Computed values

[DFT (PBE)] TlCdI3 (thallium cadmium triiodide) [Pnma]: net magnetic moment μ = 0.00 μB per atom
[r2SCAN meta-GGA] ordered Ba0.5Ca0.5SO4 [P-3m1]: net magnetic moment μ = 0.00 μB per atom
[r2SCAN+rVV10] Bi5Y3Se12 [Pm]: net magnetic moment μ = 0.00 μB per atom
[r2SCAN meta-GGA] TlSbO3 [P-31c]: theoretical E_g (direct) = 2.99 eV
[DFT (PBE)] Co4Fe7Si5 [Amm2]: net magnetic moment μ = 0.99 μB per atom
[r2SCAN meta-GGA] Ru2LuCaB4 [Pmn21]: formation energy from the elements = -0.51 eV per atom
[DFT (PBE)] LiBaTe2 [P4/nmm]: average volume per atom = 32.2 Å3/atom
[r2SCAN meta-GGA] H-phase Ti2CS: mass density = 4.66 g/cc, cohesive energy E_c = 6.41 eV per atom, density of states at the Fermi energy = 0.24 per eV per atom; vs observed: density 4.6 g/cm³ (polycrystal, spark plasma sintered)
[r2SCAN+rVV10] Rb2SiAs2 [Ibam]: mass density = 3.66 g/cc, energy relative to competing phases = -94 meV atom⁻¹, cohesive energy E_c = 3.10 eV per atom
[r2SCAN+rVV10] Re3InSe4Br2 [P-1]: formation energy from the elements = -0.55 eV per atom
[r2SCAN meta-GGA] Hf4Mo3Al5 [P-6m2]: mass density = 9.05 g/cc, energy relative to competing phases = -17 meV atom⁻¹, cohesive energy E_c = 5.44 eV per atom, density of states at the Fermi energy = 0.47 per eV per atom
[r2SCAN+rVV10] LiClO4 (lithium perchlorate) [I-42m]: theoretical offset of the lowest direct gap above the band gap E_g in a free-standing single layer = 0.61 eV, IP of the freestanding monolayer = 8.33 eV, vacuum potential step across an isolated monolayer = 0.00 eV, theoretical ΔE_g (free-standing 1L − bulk) = 0.08 eV, total magnetic moment per area of an isolated single layer = 0 μB per nm²